Calculated properties

crystal, symmetry, theory, remark, bulk over shear modulus, longitudinal sound speed [km/s], transverse sound speed [km/s], mean sound speed [km/s], Debye temperature [K], minimum lattice thermal conductivity [W/(m K)]
MgCa5Te6, "C2/m, monoclinic", r2SCAN+rVV10, -, 1.56, 4.24, 2.49, 2.76, 262, 0.52
Sr5Ca3, P4/mmm, r²SCAN, "metallic, and in good metals electrons carry most of the heat", 2.32, 3.07, 1.61, 1.80, 144, 0.25